Computed values

Formula & Symmetry & Case & Functional & Remark & Result \\
\hline
monoclinic ZnGaInO$_{4}$ & P2/m, monoclinic & manganese on the gallium site, Ga and Zn ordered in rows, charge 0, spin 2, about Cs symmetry, nucleus: O with 1 Ga at 1.87 Å, 1 Mn at 1.97 Å and 1 Zn at 1.98 Å, 1.97 Å from the atom with the most spin, mean of 2 alike & r2SCAN on HSE06 geometries & in a test radical the isotropic part was over 25% off the all-electron value & Fermi contact hyperfine coupling a$_{iso}$ of ¹⁷O -9.62 MHz; anisotropic ¹⁷O hyperfine coupling constant b (A∥ = a + 2b) -0.55 MHz \\
wurtzite ZnO & P6$_{3}$mc, hexagonal & vacancy on the zinc sublattice complexed with fluorine on the oxygen site, charge +1, spin 1, about Cs symmetry, nucleus: O with 4 Zn at 1.95 to 1.98 Å, 3.03 Å from the atom with the most spin, mean of 2 alike & r2SCAN on HSE06 geometries & in a test radical the isotropic part was over 25% off the all-electron value & Fermi contact hyperfine coupling a$_{iso}$ of ¹⁷O -1.90 MHz; anisotropic ¹⁷O hyperfine coupling constant b (A∥ = a + 2b) -3.34 MHz \\
bixbyite In2O3 & Ia-3 & Zn on In's site, charge 0, spin 1/2, on the In site with 6 O at a mean 2.19 Å, about C2 symmetry, nucleus: O with 4 In at 2.18 to 2.26 Å, 2.92 Å from the atom with the most spin, mean of 2 alike & r2SCAN on HSE06 geometries & a lower, rearranged state exists; in a test radical the isotropic part was over 25% off the all-electron value & Fermi contact hyperfine coupling a$_{iso}$ of ¹⁷O -2.71 MHz; anisotropic ¹⁷O hyperfine coupling constant b (A∥ = a + 2b) -5.42 MHz \\
HfO2 & Pca21 & C on O's site, charge +3, spin 1/2, on the O site with 4 Hf at a mean 2.18 Å, about C1 symmetry, nucleus: O with 1 C at 1.39 Å and 3 Hf at 2.15 to 2.44 Å, 1.39 Å from the atom with the most spin & DD-PBE0 on HSE06 geometries & the electron may be partly the host's own & Fermi contact hyperfine coupling a$_{iso}$ of ¹⁷O -9.74 MHz; anisotropic ¹⁷O hyperfine coupling constant b (A∥ = a + 2b) -16.0 MHz; ¹⁷O nuclear quadrupole coupling e²Qq/h -6.72 MHz; ∫(ρ↑ − ρ↓) dV over the atom's Voronoi cell 0.093 electrons \\
alpha-quartz SiO$_{2}$ & - & gallium on the silicon site complexed with carbon on the oxygen site, charge -1, spin 1, about C1 symmetry, nucleus: O with 2 Si at 1.60 to 1.63 Å, 2.79 Å from the atom with the most spin & HSE06 & - & Fermi contact hyperfine coupling a$_{iso}$ of ¹⁷O -6.66 MHz; anisotropic ¹⁷O hyperfine coupling constant b (A∥ = a + 2b) -1.81 MHz; ¹⁷O nuclear quadrupole coupling e²Qq/h -4.86 MHz; η$_{Q}$ 0.33; ∫(ρ↑ − ρ↓) dV over the atom's Voronoi cell 0.026 electrons; N$_{s}$↑ − N$_{s}$↓ in the atom's PAW sphere 0.002 electrons \\
monoclinic ZrO$_{2}$ & - & vacancy on the oxygen sublattice, charge -1, spin 1/2, on the O site with 4 Zr at a mean 2.21 Å, about C1 symmetry, nucleus: O with 4 Zr at 2.13 to 2.30 Å, 3.94 Å from the atom with the most spin & r2SCAN on HSE06 geometries & in a test radical the isotropic part was over 25% off the all-electron value & Fermi contact hyperfine coupling a$_{iso}$ of ¹⁷O -5.11 MHz; anisotropic ¹⁷O hyperfine coupling constant b (A∥ = a + 2b) -3.50 MHz \\
antiferrodistortive TiSrO$_{3}$ & - & hydrogen in an interstitial position complexed with a vacancy on the strontium sublattice, charge 0, spin 1/2, about C1 symmetry, nucleus: O with 2 Ti at 2.06 to 2.09 Å and 2 Sr at 2.69 to 2.78 Å, with the most spin & r2SCAN on HSE06 geometries & this charge is never the stable one; some of the distortion may be the host's own; in a test radical the isotropic part was over 25% off the all-electron value & Fermi contact hyperfine coupling a$_{iso}$ of ¹⁷O -76.0 MHz; anisotropic ¹⁷O hyperfine coupling constant b (A∥ = a + 2b) -97.4 MHz \\
cubic Y$_{2}$O$_{3}$ & - & hydrogen in an interstitial position, charge 0, spin 1/2, about C3 symmetry, nucleus: O with 4 Y at 2.26 to 2.32 Å and 1 H at 2.51 Å, 2.51 Å from the atom with the most spin, mean of 3 alike & HSE06 & this charge is never the stable one & Fermi contact hyperfine coupling a$_{iso}$ of ¹⁷O -13.2 MHz; anisotropic ¹⁷O hyperfine coupling constant b (A∥ = a + 2b) -8.56 MHz; ¹⁷O nuclear quadrupole coupling e²Qq/h -1.00 MHz; η$_{Q}$ 0.52; ∫(ρ↑ − ρ↓) dV over the atom's Voronoi cell 0.048 electrons; N$_{s}$↑ − N$_{s}$↓ in the atom's PAW sphere 0.002 electrons \\
zircon-type HfSiO$_{4}$ & - & hydrogen in an interstitial position complexed with a vacancy on the oxygen sublattice, charge -2, spin 1/2, about C1 symmetry, nucleus: O with 1 Si at 1.72 Å and 2 Hf at 2.09 to 2.21 Å, 3.79 Å from the atom with the most spin & DD-PBE0 on HSE06 geometries & - & Fermi contact hyperfine coupling a$_{iso}$ of ¹⁷O -23.1 MHz; anisotropic ¹⁷O hyperfine coupling constant b (A∥ = a + 2b) -2.51 MHz; ∫(ρ↑ − ρ↓) dV over the atom's Voronoi cell 0.019 electrons \\
monoclinic ZrHfO$_{4}$ & Pc, monoclinic & hydrogen in an interstitial position complexed with hydrogen in an interstitial position, polar orthorhombic phase, Hf and Zr in alternate (001) planes, charge -1, spin 1/2, about C1 symmetry, nucleus: O with 1 H at 2.02 Å, 2 Hf at 2.06 to 2.07 Å and 1 Zr at 2.25 Å, 2.25 Å from the atom with the most spin & HSE06 & this charge is never the stable one & Fermi contact hyperfine coupling a$_{iso}$ of ¹⁷O -15.8 MHz; anisotropic ¹⁷O hyperfine coupling constant b (A∥ = a + 2b) -3.23 MHz; ¹⁷O nuclear quadrupole coupling e²Qq/h 1.45 MHz; η$_{Q}$ 0.57; ∫(ρ↑ − ρ↓) dV over the atom's Voronoi cell 0.021 electrons; N$_{s}$↑ − N$_{s}$↓ in the atom's PAW sphere 0.002 electrons \\
alpha-quartz GeO2 & P3121 & N on O's site, charge +1, spin 1, about C1 symmetry, nucleus: O with 2 Ge at 1.75 Å, 3.05 Å from the atom with the most spin & r2SCAN on HSE06 geometries & a lower, rearranged state exists; in a test radical the isotropic part was over 25% off the all-electron value & Fermi contact hyperfine coupling a$_{iso}$ of ¹⁷O -4.86 MHz; anisotropic ¹⁷O hyperfine coupling constant b (A∥ = a + 2b) -1.57 MHz \\
B1 MgO & - & phosphorus on the oxygen site, charge +1, spin 1, about D3d symmetry, nucleus: O with 6 Mg at 2.08 to 2.10 Å, 5.95 Å from the atom with the most spin, mean of 6 alike & DD-PBE0 on HSE06 geometries & - & Fermi contact hyperfine coupling a$_{iso}$ of ¹⁷O -0.36 MHz; anisotropic ¹⁷O hyperfine coupling constant b (A∥ = a + 2b) -0.27 MHz; ¹⁷O nuclear quadrupole coupling e²Qq/h 0.04 MHz; ∫(ρ↑ − ρ↓) dV over the atom's Voronoi cell 0.002 electrons \\